Within vdW-DF3-opt1, Te substituting for As in Zn2Si2P3As in C2 (1 in 4) is found to have a substitutional energy of 1.30 eV.
Within r²SCAN, indium-site germanium in La3Ir8In in R3m, rhombohedral (substitution level 1/4) is found to have a substitutional energy of 0.23 eV.
Gallium-site tin (site 1 of 2) in SrGa4O7 in C2/c, monoclinic (substitution level 1/8) was studied in OFR2 (remark: doubtful: it includes the strain energy of another functional's geometry), where its substitutional energy equals 2.33 eV.
Titanium-site copper in L12 TiPd3 in Pm-3m, cubic (substitution level 1/8) was studied in PET-OMat-S (machine-learned potential), where its substitutional energy equals 1.74 eV.
Br substituting for O (site 1 of 3) in YCrO4F in C2/m (1 in 16) was studied in GAM (remark: doubtful: it includes the strain energy of another functional's geometry), where its substitutional energy equals 1.88 eV.
Within SOGGA, copper-site palladium (6-fold site) in CuFeSb in R-3m, rhombohedral (substitution level 1/8) (remark: doubtful: it includes the strain energy of another functional's geometry) is found to have a substitutional energy of 0.04 eV.
Within r²SCAN+D3(BJ)-ATM, oxygen-site nitrogen in anti-Ruddlesden–Popper Ca4Bi2O (substitution level 1/5) is found to have a substitutional energy of 4.41 eV.
Within GGA-PBEsol, W substituting for Sn in A15 Mo3Sn in Pm-3n (1 in 8) is found to have a substitutional energy of 0.67 eV.
Nickel-site tin (site 1 of 2) in BaNi4O8 in R-3m, rhombohedral (substitution level 1/8) was studied in LDA (remark: doubtful: it includes the strain energy of another functional's geometry), where its substitutional energy equals -1.36 eV.
Magnesium-site calcium in MgRhPdZn in F-43m, cubic (substitution level 1/8) was studied in BEEF-vdW (remark: doubtful), where its substitutional energy equals 0.72 eV.
Within PET-OMat-S (machine-learned potential), cobalt-site zinc in Heusler MnCo2Si (substitution level 1/16) is found to have a substitutional energy of 1.61 eV.
Within PET-OMAD-S (machine-learned potential), Zr substituting for Hf in Hf2GaN in R-3m (1 in 14) is found to have a substitutional energy of -0.19 eV.
Within OFR2, hafnium-site zirconium in HfS3 (hafnium trisulfide) in P21/m, monoclinic (substitution level 1/12) (remark: doubtful: it includes the strain energy of another functional's geometry) is found to have a substitutional energy of -0.13 eV.
Cesium-site barium in Cs2NaFeBr6 in I4/mmm, tetragonal (substitution level 1/6) was studied in MACE-MPA-0 (machine-learned potential) (remark: not the ground state), where its substitutional energy equals -2.20 eV.
Within r²SCAN, K substituting for Ba in BaMgAu2Al2 in P-3m1 (1 in 9) is found to have a substitutional energy of 1.30 eV.
Germanium-site aluminum (next to 8 Pd and 1 Zr) in ZrPd3Ge2 in Pmc21, orthorhombic (substitution level 1/8) was studied in HSE, where its substitutional energy equals -0.69 eV.